Calculated properties

the (010) La3Ni4Si2 surface (space group C2/m, No. 12) (film thickness 8.0 Å) was studied in hybrid DFT (HSE06), where its theoretical band gap equals 0.00 eV.

A neutral As-site vacancy (V_As) (site 2 of 2) in Al2As3In2N (space group Amm2, No. 38) (supercell size: 32 atoms, reference: pure elements) was studied in DFT (PBEsol), where its formation energy equals 0.87 eV.

Within DFT (LDA), a freestanding sheet of SSeTa (space group R3m, No. 160) (2-layer slab) is found to have a density of states within about 0.2 eV of the Fermi level of 0.797 states/eV per atom.

the (0001) Fe7Ni2 surface (space group P-3m1, No. 164) (film thickness 7.3 Å) was studied in DFT (PBEsol), where its net magnetic moment equals 2.19 μB/atom.